Pd4W in R-3m, #166, (10-11) face, film thickness 7.1 Å by r2SCAN => mean NN distance 2.673 Å, distance between the top and bottom atomic planes of the slab 6.604 Å, smallest interatomic separation 2.630 Å
chromium tetraphosphide, slab model of the (001) surface, approximately 11 Å thick, with As on the outermost P sites by PBEsol => mean NN distance 2.234 Å, thickness t measured between outermost atomic centres 9.353 Å, nearest-neighbour separation between a substitutional atom and the host film 2.306 Å
Cu2NiCo4 in R3m, #160, (11-20) face, film thickness 4.9 Å by r2SCAN => mean NN distance 2.372 Å, distance between the top and bottom atomic planes of the slab 3.639 Å, smallest interatomic separation 2.332 Å
Ba4SbBr5 in C2/m, #12, (110) face, film thickness 4.7 Å by HSE06 => mean NN distance 3.231 Å, distance between the top and bottom atomic planes of the slab 3.537 Å, smallest interatomic separation 3.196 Å
ZnPt2Fe in P4/mmm, #123, (110) face, film thickness 7.8 Å by PBEsol => mean NN distance 2.582 Å, distance between the top and bottom atomic planes of the slab 6.280 Å, smallest interatomic separation 2.545 Å
GaBAs2 in P3m1, #156, (11-20) face, film thickness 7.3 Å by HSE06 => mean NN distance 2.141 Å, distance between the top and bottom atomic planes of the slab 6.381 Å, smallest interatomic separation 2.016 Å
InKS in Cmcm, #63, (001) face, film thickness 9.0 Å by r2SCAN => mean NN distance 2.775 Å, distance between the top and bottom atomic planes of the slab 6.302 Å, smallest interatomic separation 2.597 Å
Ti2Sn in P63/mmc, (10-10) surface, 16.3 Å film by r2SCAN => mean NN distance 2.748 Å, distance between the top and bottom atomic planes of the slab 15.42 Å, smallest interatomic separation 2.695 Å
rhombohedral vanadium sesquioxide, (10-11) face, film thickness 7.9 Å by r2SCAN (remark: doubtful) => mean NN distance 1.866 Å, distance between the top and bottom atomic planes of the slab 7.812 Å, smallest interatomic separation 1.780 Å
NaBeP in P63/mmc, (11-20) surface, 5.5 Å film by HSE06 => mean NN distance 2.264 Å, distance between the top and bottom atomic planes of the slab 4.060 Å, smallest interatomic separation 1.954 Å
CuAg4, slab model of the (001) surface, ~9 Å thick ({111} of the parent cubic lattice), outermost Ag replaced by Au by PBEsol => mean NN distance 2.726 Å, thickness t measured between outermost atomic centres 6.990 Å, nearest-neighbour separation between a substitutional atom and the host film 2.699 Å
ZrNb2MoN4 in P3m1, (11-20) surface, 4.5 Å film by r2SCAN => mean NN distance 2.030 Å, distance between the top and bottom atomic planes of the slab 3.037 Å, smallest interatomic separation 1.973 Å